crystal & space group & system & functional & result \\
\hline
ZrSnSTe2Se & - & sheet & LDA & density of states N(E) averaged over approximately E$_{F}$ ± 0.4 eV 0.261 states/eV per atom; mixing energy relative to isostructural ZrSnSSe$_{3}$ and ZrSnSTe$_{3}$ sheets 18.22 meV/atom \\
TaTi$_{2}$SnSe$_{8}$ & No. 10 & neutral Se vacancy (site 3 of 4), 24 atoms/cell & PBE+D3(BJ) & density of states N(E) averaged over approximately E$_{F}$ ± 0.4 eV 0.526 states/eV per atom \\
Si2CGe & Pmm2 & N substituting for C, 1 in 8 & vdW-DF-cx & density of states N(E) averaged over approximately E$_{F}$ ± 0.4 eV 0.212 states/eV per atom \\
Ti2NbN3 & Pmmm & C substituting for N (site 3 of 4), 8.33% C & GGA-PBEsol & density of states N(E) averaged over approximately E$_{F}$ ± 0.4 eV 0.418 states/eV per atom \\
MgIrAl2 & Fm-3m & Ni substituting for Mg, 1 in 8 & RPBE & density of states N(E) averaged over approximately E$_{F}$ ± 0.4 eV 0.313 states/eV per atom \\
Si$_{4}$C$_{3}$Ge & No. 6 & B-for-Si substitution (next to 4 C), site fraction 1/16 & GGA-PBEsol & density of states N(E) averaged over approximately E$_{F}$ ± 0.4 eV 0.091 states/eV per atom \\
RuIrO$_{4}$ & No. 65 & neutral antisite Ru on the Ir sublattice, -1.5% biaxial strain in the (100) plane ({110} in the parent tetragonal cell), 24-atom supercell & SCAN & density of states N(E) averaged over approximately E$_{F}$ ± 0.4 eV 0.455 states/eV per atom \\
Al$_{2}$GeI$_{2}$ & - & As-for-Ge substitution in a sheet, site fraction 1/7 & LDA & density of states N(E) averaged over approximately E$_{F}$ ± 0.4 eV 0.225 states/eV per atom \\
Ti$_{2}$C & No. 227 & neutral Ti vacancy, 24 atoms/cell & revTPSS & density of states N(E) averaged over approximately E$_{F}$ ± 0.4 eV 0.691 states/eV per atom \\
HfZr$_{2}$Ni$_{3}$Al$_{3}$ & No. 38 & - & GGA-PBE & density of states N(E) averaged over approximately E$_{F}$ ± 0.4 eV 0.525 states/eV per atom \\
HfPtSe3Te & P3m1 & P substituting for Se (site 2 of 3), under -1% of biaxial strain in the (0001) plane, 8.33% P & PBE+D3(BJ) & density of states N(E) averaged over approximately E$_{F}$ ± 0.4 eV 0.294 states/eV per atom \\
Cu4O3 & I41/amd & neutral O interstitial, 28-atom cell & GGA-PBEsol & density of states N(E) averaged over approximately E$_{F}$ ± 0.4 eV 0.559 states/eV per atom; spin polarization near E$_{F}$ 1.02 %; maximum spin magnetic moment on a single atom 0.195 Bohr magnetons \\